CaAu2Si2 (Fmmm, No. 69); TM; density of states within about 0.4 eV of the Fermi level: 0.288 states/eV per atom
CrCu3Se4 (P-43m, No. 215); PBEsol; density of states within about 0.4 eV of the Fermi level: 0.333 states/eV per atom; spin polarisation near the Fermi level: 92.14 %; shear modulus (Hill average): 18.41 GPa; Young's modulus (Hill average): 47.69 GPa; elastic constant C11: 67.97 GPa; elastic constant C12: 24.27 GPa
TaNiCo4 (F-43m, No. 216); r²SCAN+rVV10; density of states within about 0.4 eV of the Fermi level: 1.074 states/eV per atom; spin polarisation near the Fermi level: -59.48 %; largest spin moment on one atom: 1.730 μB
LiCaZn4Ga2Al2 (C222, No. 21); HSE06; density of states within about 0.4 eV of the Fermi level: 0.296 states/eV per atom; highest zone-centre vibration of the computed cell: 285.5 cm⁻¹
Ti4CoIrAl4 (P-1, No. 2); optB86b-vdW; density of states within about 0.4 eV of the Fermi level: 0.846 states/eV per atom; spin polarisation near the Fermi level: -1.63 %; largest spin moment on one atom: 0.487 μB
HfZr2Ti6CN2 (Cm); HSE06; density of states within about 0.4 eV of the Fermi level: 0.452 states/eV per atom; energy of mixing from Zr3Ti6CN2 and Hf3Ti6CN2 in the C2/m structure: -0.899 meV/atom
TaMo3Ru4Au4 (Imm2, No. 44); r²SCAN; density of states within about 0.4 eV of the Fermi level: 0.667 states/eV per atom; highest zone-centre vibration of the computed cell: 238.2 cm⁻¹
WNbSi4 (P4/nmm, No. 129); PBEsol; density of states within about 0.4 eV of the Fermi level: 0.235 states/eV per atom; shear modulus (Hill average): 168.0 GPa; Young's modulus (Hill average): 396.6 GPa; elastic constant C11: 338.5 GPa; elastic constant C12: 150.3 GPa; elastic constant C13: 104.5 GPa